Simulation summary

| formula | system | method | remark | result |
|---|---|---|---|---|
| amorphous Al₂O₃ with 7.2×10¹⁴ OH/cm² | reaction C6H13S* + H2 → HexSH + H* at a full inhibitor layer of hexanethiol (bound by HexSH + OH* → C6H13S* + H2O; 4.5 per nm²), supercell area 1.11 nm², p_gas = 10 Pa | transition-state theory on HSE06-D3(BJ)//r²SCAN+rVV10 | r2SCAN+rVV10 missed its lab check on layers' densities and losses; an upper limit; one patch of a glass that a learned potential made; the slab has a lower form | log10 of the probability of reaction per gas-surface collision at 250 °C -19.0 |
| amorphous InGaZnO₄ cooled from the melt at 3 K/ps | Ga atom (bonded to 4 O; 4.00 Å from the defect) at an O vacancy (charge 0; the missing O was bonded to 2 In, 1 Ga and 1 Zn; nearest metals Ga at 1.5 Å, Zn at 1.8 Å, In at 2.0 Å, In at 2.5 Å and Zn at 3.3 Å) | DFT (r2SCAN) | not checked against measurements; a learned potential made the glass; with the core hole its sign may differ | ΔEB(Ga 1s, initial state) with respect to the pristine-film Ga average -0.12 eV; initial-state Ga 1s core-level binding energy shift relative to the same atom in the defect-free structure -0.11 eV |
| bare TiN(100) | HfCl4 adsorbed on a full inhibitor layer of butanal (bound by butanal → C4H7O* + ½ H2; 5.6 per nm²), less one molecule per cell,, 1.78 nm² cell | r²SCAN+rVV10 | it binds more strongly between the inhibitors | d(Hf_mol···C_inh), shortest 3.57 Å; vertical position of the precursor's Hf atom relative to the topmost non-hydrogen atom of the unperturbed layer, positive above 1.3 Å; Bader charge of the adsorbate 0.01 e |
| amorphous multicomponent oxide with In, Ga and Zn cations in a mole ratio of 3:1:1 | In atom (neighbours O at 2.11, 2.16, 2.17, 2.17, 2.22 and 2.35 Å; nearest metal Zn at 2.95 Å; 3.39 Å from the defect) at an O vacancy holding one H (charge 0; as H on metal; the missing O was bonded to 3 In and 1 Ga; nearest metals Ga at 1.6 Å, In at 2.3 Å, In at 2.5 Å, In at 3.6 Å and Ga at 3.8 Å) | HSE06 on r²SCAN geometries | not checked against measurements; a learned potential made the glass; it may ionize in a larger cell; this method's Ga and In couplings were 30 to 70% too small in two measured radicals; the isotropic part lacks core polarization; this form is never the stable one in HSE06 | ¹¹⁵In Fermi contact hyperfine coupling 99.0 MHz; weakest principal hyperfine coupling to the indium-115 nucleus 94.0 MHz; middle eigenvalue of the In-115 hyperfine matrix (ordered by magnitude) 94.0 MHz; principal hyperfine parameter Aii of ¹¹⁵In (largest in magnitude) 109 MHz |